DFT results

| Compound | System | Theory | Remark | ΔE_form vs. Al(s) [eV] | Change in E_ads with respect to the pristine surface (positive = less strongly bound) [eV] |
|---|---|---|---|---|---|
| atomic Al adsorbed on Mo(321) precovered with 5.4 Al per nm² | 1.11 nm² cell | RPBE//rev-vdW-DF2 | the same calculation in rev-vdW-DF2 missed its lab check on clean surfaces | -0.47 | 0.63 |